Simulation summary

We ran r2SCAN+rVV10 on charge-compensated K-doped tetragonal Hf0.5Zr0.5O2 (P42/nmc) with K on 6.25% of cation sites and vacancies on 4.69% of O sites (fully relaxed Hf15Zr15K2O61 supercell, one special quasi-random structure) (remark: the tetragonal cell is distorted, and is tetragonal only on average) and found that its effective coordination number of potassium is 6.9, its mean bond distance of K to its bonded neighbours is 2.568 Å, its effective coordination number of hafnium is 6.5, its mean bond distance of Hf to its bonded neighbours is 2.126 Å, its effective coordination number of zirconium is 6.6 and its mean bond distance of Zr to its bonded neighbours is 2.146 Å.